Simulation summary

| Compound | Symmetry | System | Theory | Result |
|---|---|---|---|---|
| Ir2NiCuAl2 | P4mm | -3.6% uniaxial strain along [110] | PBEsol | average volume per atom 12.4 A^3/atom |
| MgSe | R-3m | - | LDA | average electron effective mass 0.23 m₀ |